Calculated properties

monoclinic K2HfF6 in No. 15 by GGA-PBEsol => average nearest-neighbor distance around Hf (CN = 8) 2.111 Å